B1 MgSe, (001)-plane biaxial strain: -2% | HSE06 | calculated energy gap 2.55 eV; vs experiment: unstrained MgSe (zinc blende, F-43m): band gap 4.05 eV (300 K)
anti-ThCr2Si2-type BiGd2O2, ε_[001] = +1%, uniaxial | LDA | calculated energy gap 0.00 eV
CdMgO2 in Pmmn, no. 59 | optB88-vdW | calculated energy gap 1.08 eV
Zn2PdTa3 in P4/mmm, no. 123 | vdW-DF-C09 | calculated energy gap 0.00 eV
Cd2YLa in Fm-3m, no. 225 | PBEsol | calculated energy gap 0.00 eV
Al3GaIn2As6 in P31m, no. 157 | GW (G0W0 from PBEsol) | calculated energy gap 1.41 eV
CuIrTi in Cmcm, no. 63, at 7.5 gigapascals | HSEsol | calculated energy gap 0.00 eV
ScCsTe2 in R3m, no. 160 | M05 | calculated energy gap 2.49 eV